Crystal; Space group; System; Method; Volume [Å³/atom]
GePbPd4; P-6m2, #187; -; PBEsol; 16.1
Al2BN3; P63mc; at 8 GPa; PET-MAD-S 1.6 (machine-learned potential); 8.7
HfO8Ti2V; P-4m2, #115; -; PET-OMat-S (machine-learned potential); 12.3
Ga4PAsSb2; P1; Cm order with 46% unlike pairs; PBE; 26.1